Calculated properties

BaMg4Sn2 (space group No. 136) was studied in r²SCAN, where its reflectance (λ = 450 nm) equals 58 %, its reflectance (λ = 550 nm) equals 60 %, its reflectance (λ = 633 nm) equals 57 % and its reflectance (λ = 650 nm) equals 57 %.

Within r²SCAN+rVV10, SbY2 (space group No. 139) is found to have a reflectance (λ = 450 nm) of 40 %, a reflectance (λ = 550 nm) of 33 %, a reflectance (λ = 633 nm) of 35 % and a reflectance (λ = 650 nm) of 36 %.

Within r²SCAN, Au4Pd3Pt2 (space group No. 12) is found to have a reflectance (λ = 450 nm) of 58 %, a reflectance (λ = 550 nm) of 62 %, a reflectance (λ = 633 nm) of 66 % and a reflectance (λ = 650 nm) of 67 %.

Within r²SCAN, NiZn4 (space group No. 87) is found to have a reflectance (λ = 450 nm) of 63 %, a reflectance (λ = 550 nm) of 64 %, a reflectance (λ = 633 nm) of 64 % and a reflectance (λ = 650 nm) of 64 %.

Within r²SCAN, Ga6LaRh (space group No. 123) is found to have a reflectance (λ = 450 nm) of 53 %, a reflectance (λ = 550 nm) of 54 %, a reflectance (λ = 633 nm) of 58 % and a reflectance (λ = 650 nm) of 58 %.

Within r²SCAN, AuPdTi2 (space group No. 123) is found to have a reflectance (λ = 450 nm) of 48 %, a reflectance (λ = 550 nm) of 49 %, a reflectance (λ = 633 nm) of 54 % and a reflectance (λ = 650 nm) of 55 %.

Al2Rh3Sr (space group No. 191) was studied in r²SCAN, where its reflectance (λ = 450 nm) equals 52 %, its reflectance (λ = 550 nm) equals 60 %, its reflectance (λ = 633 nm) equals 62 % and its reflectance (λ = 650 nm) equals 64 %.

Sr2Al3 (space group Fdd2) was studied in r²SCAN, where its reflectance (λ = 450 nm) equals 53 %, its reflectance (λ = 550 nm) equals 60 %, its reflectance (λ = 633 nm) equals 62 % and its reflectance (λ = 650 nm) equals 62 %.